Simulation summary

TASK predicts that interstitial Si atom in the vicinity of the SiO2/Si3N4 interface (in a-Si3N4, 6.6 Å from interface 2, bonded to 4 N when q = +4 and to 1 H + 2 N + 1 Si when q = -2) (remark: one site in one model; includes a wider rearrangement of the stack; its rebonding leaves an atom further out short of a bond; the defect moves or rebonds away from this site; not converged with the cell's size; its depth differs with its charge; the same calculation in HSE06 missed its lab check) has a Hubbard U of the defect level, U_eff, with q = 0 as the middle charge state of 1.44 eV.
ωB97M-V/SMD//B3LYP-D4 with 12 explicit outer waters predicts that the [Te(HO2)(OH)3(H2O)] species in an aqueous medium (square pyramidal, singlet, ligand bound by 1 O, protonated at O; ligand, in any protonation state: peroxide) has an intrinsic atomic orbital charge summed over the explicit outer waters of 0.10 e.
r2SCAN ΔSCF on r2SCAN+rVV10 geometries predicts that an N atom (bonded to 3 H, and to Ga of the surface) of intact adsorbed NH3 on bare In0.5Ga0.5As(110) (coverage 0.69 per nm²) (remark: not checked against measurements; the alloy is an ordered stand-in) has a nitrogen 1s core-electron binding energy shift (ΔCEBE) from N bonded to 3 H in gaseous NH3 of -0.20 eV, an initial-state contribution to the nitrogen 1s chemical shift from nitrogen with 3 bonded hydrogen neighbours in NH3 vapour of 2.78 eV and a screening contribution to the N 1s binding energy shift with respect to N bound to 3 H atoms in gaseous NH3 of -2.98 eV.
rev-vdW-DF2 gives SiH3SiHSiH3 on the PF3-modified Mo3Si(110) slab (silicon termination, initial PF3 surface density 3.7 per nm²) (in-plane cell area 1.35 nm²) (remark: the layer rearranges into a higher form than its reference, and a lower one may exist) a shortest adsorbate-surface Si-Si bond length of 2.33 Å, a minimum bond length from adsorbed-species silicon to surface molybdenum of 2.76 Å, a minimum bond length from adsorbed-species hydrogen to surface molybdenum of 1.88 Å, a length of the longest Si-H bond within the adsorbed species of 1.62 Å and a largest Si-Si bond length inside the adsorbate of 2.35 Å.
DD-PBE0 on HSE06 geometries predicts that fluorine at an interstitial site paired with magnesium replacing silicon in 4H-silicon carbide [P63mc] (4H, Si(k) site, q = 0, S = 1/2, approx. Cs symmetry) has an integrated spin density summed over all C sites of 0.90 electrons, an integrated spin density summed over all F sites of 0.02 electrons, an integrated spin density summed over all Mg sites of 0.04 electrons and an integrated spin density summed over all Si sites of 0.04 electrons.
r2SCAN+rVV10 gives the band of the rock of CH3 bonded to Si (mixed with the motion of the slab's own bonds; the 3rd highest in wavenumber of 3 such; one mode per cell) at the reacting site before the step O-SiMe3* + AlCl3 → O-AlCl2* + SiMe3Cl (earlier: SiMe3(NMe2) binds at O-H and loses NMe2 as HNMe2) on α-cristobalite SiO2(101) surface with 4.9 single silanol groups per nm² (in-plane cell area of 1.6 nm²) (remark: less sure, as it couples to atoms that were held) a relative weight of the specified vibration in the band of 77 %.
DFT-HSE06 gives copper replacing molybdenum in 2H-molybdenum diselenide [P63/mmc] (remark: this method missed its lab check) a q_max (stable charge states) of 0.00 e and a lowest stable charge state of -2 e.
DD-RSH-CAM gives iridium replacing cadmium in hawleyite (cadmium sulfide) a minimum Ir–S interatomic distance in charge state 0 of 2.42 Å and a distance of the Ir atom from the lattice site, charge 0 of 0.03 Å.
PBEsol on r2SCAN geometries gives platinum replacing silicon in orthorhombic TiSi (titanium monosilicide) [Pnma] (chemical-potential range limited by precipitation of the pure elements or by vacancies forming spontaneously, without other compounds as competing phases) (remark: not checked against measurements) a dissolution energy of Pt from bulk Pt (Ti-rich) of -1.04 eV and a dissolution energy of Pt from bulk Pt (Si-rich) of 0.67 eV.
RPBE//rev-vdW-DF2 predicts that the reaction Ni(acac)2* → Ni(acac)* + acac* on Al/Ni-terminated NiAl(110) precovered with 1.8 CH3CH(CH2)CH3 per nm² (1.64 nm² cell, acac: acetylacetonate) (remark: the barrier may be far too high, as the top wasn't joined to the reactant; no saddle, as the path falls straight to the products; the reactant is unbound in this method, so this means little) has a top of the proposed energy profile, referenced to the adsorbed reactant of 0.71 eV.
LAK on r2SCAN geometries gives an H atom (of a hydroxyl; nearest O at 0.994 and 1.74 Å; its O has Zn at 2.00 Å (which has 4 O), Zn at 2.00 Å (4 O), Zn at 2.20 Å (3 O)) at interstitial H (charge -1; as a hydroxyl; nearest metals Zn at 2.3 Å, Zn at 2.3 Å, Zn at 2.4 Å, Zn at 2.6 Å and Zn at 2.9 Å) in amorphous oxide of Ga and Zn in the atomic ratio 1:5 (remark: such values missed their lab check, which had only other elements; a learned potential made the glass; it may ionize in a larger cell; metals trap two of the electrons, and in HSE06 such forms are almost never as stable as charge +1; includes a lasting rearrangement of the glass) a C_Q (e²qQ/h) of ²H of 0.204 MHz and a quadrupolar asymmetry of 0.02.
HSE06 on r2SCAN geometries predicts that an O atom (bonded to 1 In and 2 Ga; 2.99 Å from the defect) at an O vacancy holding two H (charge 0; as two H on metals; the missing O was bonded to 3 Ga; nearest metals Ga at 1.9 Å, Ga at 2.0 Å, Ga at 2.1 Å, Ga at 3.7 Å and Ga at 3.9 Å) in amorphous oxide of In and Ga in the atomic ratio 1:5 (remark: such values missed their lab check; a learned potential made the glass) has a ¹⁷O QCC (C_Q) of 5.61 MHz.